Simulation summary

Compound  Space group  System  Method  Remark  Net spin on the atom (in its Voronoi cell) [electrons]
Si  -  pair made of a H interstitial and a Fe interstitial (H<sub>i</sub>–Fe<sub>i</sub>), charge +1, spin 1, about Cs symmetry, nucleus: Si with 4 Si at 2.34 to 2.36 Å and 1 H at 2.41 Å, 4.63 Å from the atom with the most spin  PBEsol on HSE06 geometries  -  -0.002
HfO2  Pca21  C on O's site, charge +3, spin 1/2, on the O site with 4 Hf at a mean 2.18 Å, about C1 symmetry, nucleus: Hf with 6 O at 2.02 to 2.32 Å and 1 C at 2.25 Å, 2.25 Å from the atom with the most spin  r²SCAN on HSE06 geometries  the electron may be partly the host's own  0.072
4H-SiC  -  pair made of an O interstitial and O substituting for C (O<sub>i</sub>–O<sub>C</sub>), 4H polytype, charge +1, spin 1/2, on the hexagonal site of C, about Cs symmetry, nucleus: Si with 3 C at 1.87 to 1.89 Å, with the most spin  PBEsol on HSE06 geometries  this charge is never the stable one  0.393
cassiterite (SnO<sub>2</sub>)  -  pair made of a H interstitial and a Sn monovacancy (H<sub>i</sub>–V<sub>Sn</sub>), charge -2, spin 1/2, about C1 symmetry, nucleus: Sn with 6 O at 2.06 to 2.08 Å, 3.58 Å from the atom with the most spin  PBEsol on HSE06 geometries  -  -0.001
alpha-quartz SiO<sub>2</sub>  -  pair made of As substituting for Si and Al substituting for Si (As<sub>Si</sub>–Al<sub>Si</sub>), charge +1, spin 1/2, about C1 symmetry, nucleus: Al with 4 O at 1.68 to 1.81 Å, part of the defect, 1.81 Å from the atom with the most spin  PBEsol on HSE06 geometries  HSE06, which gave the structure, may spread the hole too far  -0.008
HfSiO<sub>4</sub>  I4<sub>1</sub>/amd  pair made of a H interstitial and an O monovacancy (H<sub>i</sub>–V<sub>O</sub>), charge 0, spin 1/2, about Cs symmetry, nucleus: Si with 4 O at 1.62 Å, 7.27 Å from the atom with the most spin  DD-PBE0 on HSE06 geometries  this charge is never the stable one  0.003
beta-Si<sub>3</sub>N<sub>4</sub>  -  pair made of a N monovacancy and O substituting for N (V<sub>N</sub>–O<sub>N</sub>), charge -1, spin 1/2, on the N site with 3 Si at a mean 1.73 Å and the N site with 3 Si at a mean 1.74 Å, about Cs symmetry, nucleus: Si with 4 N at 1.72 to 1.75 Å, 3.14 Å from the atom with the most spin, mean of 2 alike  DD-PBE0 on HSE06 geometries  -  0.003